{"compound": "MgNi2(BO3)2", "space_group": "Pnnm, no. 58", "method": "r²SCAN+U", "ΔEf [eV atom⁻¹]": -2.2}
{"compound": "Rb2TiH6", "space_group": "Fm-3m", "method": "r2SCAN", "ΔEf [eV atom⁻¹]": -0.1}
{"compound": "tin osmium selenide SnOsSe", "space_group": "Pmn21, no. 31", "system": "NM calculation", "method": "r2SCAN", "volume per atom [Å3/atom]": 20}
{"compound": "Na2CoP2O7", "space_group": "C2/c, no. 15", "method": "HSE06", "volume per atom [Å3/atom]": 12}
{"compound": "MnSeO4", "space_group": "Cmcm, no. 63", "method": "r²SCAN+U", "magnetic moment per atom [μB per atom]": 0.0}
{"compound": "ZnCo2S4", "space_group": "Fd-3m", "method": "r2SCAN", "ρ_calc [g/cm³]": 4.70, "E_coh [eV atom⁻¹]": 3.89}
{"compound": "CsAsF6", "space_group": "R-3, no. 148", "method": "r²SCAN+rVV10", "volume per atom [Å3/atom]": 16}
{"compound": "CrAsTe3", "space_group": "R-3m, no. 166", "method": "r²SCAN+rVV10", "calculated energy gap [eV]": 0.2}
{"compound": "Tl2TiOBr4", "space_group": "P4mm, no. 99", "method": "r²SCAN+rVV10", "volume per atom [Å3/atom]": 29}
{"compound": "Ge4H9Br7", "space_group": "P1, no. 1", "method": "r²SCAN+D4", "magnetic moment per atom [μB per atom]": 0.0}
{"compound": "YSc intermetallic", "space_group": "P-6m2, no. 187", "method": "PBE", "magnetic moment per atom [μB per atom]": 0.0}
{"compound": "Li5Mn2CuP4", "space_group": "I-4", "method": "r2SCAN", "calculated energy gap [eV]": 0.0}
{"compound": "Na3Mn3BiP2", "space_group": "C2/m", "method": "r2SCAN", "largest site-resolved magnetic moment [μ_B]": 3.91, "net magnetization [T]": 0.00, "energy change from FM to the most stable non-FM ordering [meV per magnetic atom]": -449}
{"compound": "Co2BiTe", "space_group": "P-6m2", "system": "double counting: fixed, kelvin: 600", "method": "PBEsol+DMFT at 600 K with a fixed double counting", "magnetic-ion PDOS normalized to the total DOS at the poorer DMFT gap edge (0 when the gap is absent or determined by a wide band) [%]": 0.0}
{"compound": "Bi2O3", "space_group": "Pmc21", "system": "no spin", "method": "r2SCAN", "ΔEf [eV atom⁻¹]": -1.2, "experimental value": "Bi2O3 (monoclinic, P21/c): formation enthalpy = -574 kJ/mol (298 K)"}
{"compound": "sodium osmium tantalum oxide Na2OsTaO6", "space_group": "P21/c, no. 14", "method": "r2SCAN", "ρ_calc [g/cm³]": 7.49, "E_coh [eV atom⁻¹]": 5.69, "total density of states (TDOS) at EF [per eV per atom]": 0.053}